## AgCuF6 (space group R-3, #148), ε_biax = +2.4% in the (11-20) plane
PBEsol results
atomic volume: 13.9 Å^3/atom

## RuRhAl2 (space group Fm-3m, #225), keeping the RuNiAl2 lattice
PBEsol results
ρ(300 K): 2.4 micro-ohm cm

## InSbGeTe4 (space group R3m), -1% biaxial strain in the (0001) plane
r2SCAN+rVV10 results
remark: without LO-TO splitting
highest phonon wavenumber at q = 0 (without LO–TO splitting): 177 1/cm

## Pb2Zn2STe3 (space group Pm)
M06-SX results
theoretical direct gap Eg,dir: 1.166 eV

## WMoPtNi (space group Pmmm, #47)
SCAN results
atomic volume: 13.9 Å^3/atom

## Sr2ZrAlO6 (space group Fm-3m)
WC results
density of states within about 0.2 eV of the Fermi energy: 0.466 states/eV per atom

## Mo2IrRh (space group P4/mmm, #123), ε_biax = +0.8% in the (001) plane
r2SCAN results
frequency of the lowest Γ-point optical mode (negative values denote imaginary frequencies): 116.0 1/cm

## TaNb2Ag6In3 (space group Cmmm, #65)
r2SCAN+D3(BJ)+SOC results
density of states within about 0.4 eV of the Fermi energy: 0.529 states/eV per atom

## Li4CuNBrCl (space group Imm2, #44)
MACE-MPA-0+D3(BJ) (machine-learned potential) results
Voigt–Reuss–Hill shear modulus: 20.37 GPa
Young's modulus (Voigt–Reuss–Hill average): 51.47 GPa
ω_max(Γ) of the simulation cell: 753.4 1/cm
energy relative to the composition-weighted average of Li4CuNBr2 and Li4CuNCl2 in their Immm forms: 0.669 meV/atom
polycrystalline Poisson's ratio ν (Hill average): 0.263
polycrystalline longitudinal sound velocity: 4.653 km/s

## ZrTiCo2Cu2In2 (space group P-4m2, #115)
PBEsol results
frequency of the lowest Γ-point optical mode (negative values denote imaginary frequencies): 62.93 1/cm

## Zr3S2Se4 (space group R3), -1% uniaxial strain along [0001]
r2SCAN+D3(BJ) results
strain energy: 0.297 meV/atom
uniaxial stress (+ tensile, − compressive): -0.394 GPa

## In5AlAs6 (space group P3m1, #156), -2.25% axial strain along [1-100] at fixed cross-section
HSE06 results
theoretical energy band gap: 0.71 eV